DFT results

| Formula | Space group | Case | Method | Remark | Result |
|---|---|---|---|---|---|
| Mg₄NiV₃P₁₆O₄₈ | P-1 | - | r2SCAN+U | the magnetic order is undecided | largest atomic moment 2.25 μB; magnetisation 0.07 T; lead of parallel spins over the best other order -1 meV per magnetic atom |
| YPd₅Bi₂ | I4/mmm | - | r²SCAN | - | net moment 0.00 μB/atom |
| SeO₂ | P4₂/mbc | - | DD-RSH-CAM with spin-orbit coupling | - | theoretical band gap 6.66 eV |
| K5Ba3Bi4Hf4O24 | P-43m | neutral O vacancy | r²SCAN | - | change of the net moment by a vacancy 0.00 μB |
| alpha-Rh₂As | - | - | B3LYP | - | energy of formation -0.60 eV/atom |
| Sr₂₃SiO₂₄ | Pm | - | r²SCAN | - | shear modulus 48 GPa; Young's modulus 122 GPa |
| η-Ti₃Cu₃O | - | - | r²SCAN | - | shear modulus 83 GPa; Young's modulus 215 GPa |
| Ni₁₃Si₃ (100) surface | Im-3m | - | r²SCAN | - | surface energy 2.46 J/m2 |
| Ca3N2 | P-1 | - | r²SCAN | - | bulk modulus 52 GPa |
| Rb4NaVWO4F8 | Pmm2 | (110) surface | r2SCAN+rVV10 | may be polar | surface energy 0.47 J/m2 |
| Zr₂Ag₂Al (221) surface | P4/mbm | - | r²SCAN | - | work function 3.94 eV |
| KHf₂N₃ | I4/mmm | temperature: 300 | r²SCAN | - | lattice thermal conductivity in its best direction at 300 K by the Boltzmann equation in r2SCAN 29.86 W/(m K); mean lattice thermal conductivity with one isotope of each element at 300 K by the Boltzmann equation in r2SCAN 28.66 W/(m K); share of the heat-carrying phonons' scattering that is by four-phonon collisions at 300 K by the Boltzmann equation in r2SCAN 4.0 %; free path beyond which half of the heat is carried at 300 K by the Boltzmann equation in r2SCAN 85.2 nm; lattice thermal conductivity along a at 300 K by the Boltzmann equation in r2SCAN 27.43 W/(m K); lattice thermal conductivity along b at 300 K by the Boltzmann equation in r2SCAN 27.43 W/(m K) |
| Lu₂Sn₂O₇ | Fd-3m | - | DD-r2SCANH with spin-orbit coupling | - | excess of the least direct gap over the band gap by DD-r2SCANH 0.00 eV |
| Ga₃Mo₆N₄ | P-6m2 | - | r²SCAN | - | shear modulus 121 GPa; Young's modulus 313 GPa |
| Li₂TaNbO₄ | Pm | - | HSE06 with spin-orbit coupling | - | theoretical band gap 0.87 eV |
| PdHf₂S₄ | C2/m | - | r²SCAN | - | bulk modulus 65 GPa |